r²SCAN run on Sn10PtPd4 (R-3m, rhombohedral) finished: bulk modulus = 94 GPa
r²SCAN run on MgMnZrS4 (Imma) finished: n(Mn 3d) per atom summed over filled states = 5.3, occupied Mn 3d band centre relative to the VBM = -2.88 eV, n(Zr 4d) per atom summed over filled states = 2.5, n(S 3p) per atom summed over filled states = 5.0, occupied S 3p band centre relative to the VBM = -3.28 eV
r²SCAN run on NbV2Sn (P4/mmm) finished: average volume of niobium atoms by Bader partitioning = 17.9 Å³, average volume of vanadium atoms by Bader partitioning = 13.0 Å³, average volume of tin atoms by Bader partitioning = 22.3 Å³
r2SCAN+U run on nickel antimonate (P321, trigonal) finished: width of the fully spin-polarized energy window below the VBM = 0.08 eV, energy separation between the spin-up and spin-down conduction band minima = 0.02 eV
r²SCAN run on Sn4AuPd (P2_1/c, monoclinic) finished: reflectance at a wavelength of 450 nm = 69 %, reflectance at a wavelength of 550 nm = 70 %, reflectance at a wavelength of 633 nm = 70 %, reflectance at a wavelength of 650 nm = 69 %
r2SCAN+rVV10 run on Rb8O3Br2 (P6_3mc, hexagonal) finished: Bader partial charge averaged over Rb sites = 0.77 e, Bader partial charge averaged over O sites = -1.49 e, Bader partial charge averaged over Br sites = -0.86 e
r2SCAN+rVV10 run on BaIrSb2 (Cmcm) finished: stiffness matrix element C44 = 30.7 GPa, stiffness matrix element C55 = 37.0 GPa, stiffness matrix element C66 = 31.2 GPa
r²SCAN run on In3Au4Ba2Ge (P-4m2, tetragonal) finished: average volume of barium atoms by Bader partitioning = 27.1 Å³, average volume of gold atoms by Bader partitioning = 28.4 Å³, average volume of indium atoms by Bader partitioning = 22.0 Å³, average volume of germanium atoms by Bader partitioning = 22.2 Å³
r²SCAN run on AuZnAg2F6 (P-1, triclinic) finished: Bader partial charge averaged over Ag sites = 0.78 e, Bader partial charge averaged over Zn sites = 1.52 e, Bader partial charge averaged over Au sites = 1.10 e, Bader partial charge averaged over F sites = -0.70 e
r²SCAN run on NiHfBC (P4/nmm, tetragonal) finished: mean atomic volume = 10.4 Å^3/atom
r²SCAN run on VCo6Si (P4/mmm) finished: ρλ along the worst axis = 11.7 ×10⁻¹⁶ Ω m², degree of transport spin polarisation = -15 %
r2SCAN+rVV10 run on La5SbTe4 (I4/mmm) finished: EF-referenced center of mass of the occupied Sb 5p partial DOS = -2.49 eV, n(Te 5s) per atom summed over filled states = 1.6, EF-referenced center of mass of the occupied Te 5s partial DOS = -12.24 eV, n(Te 5p) per atom summed over filled states = 4.4, EF-referenced center of mass of the occupied Te 5p partial DOS = -4.00 eV